* CrF3 [No. 167], point defect H(F), 1 in 24: PBE net μ_spin per cell 24 μB, highest spin moment of any atom 2.844 μB
* ordered Ge0.5Si0.5O2(001) slab [No. 14], 7.1 Å film: PBE surface formation energy 1.34 J/m²
* NaYAgIn, (110) slab, about 8 Å thick: r2SCAN theoretical electronic band gap 0.00 eV
* BaZrO3 [No. 140], point defect N(O) (6-fold site), 16.7% N: r2SCAN net μ_spin per cell 1 μB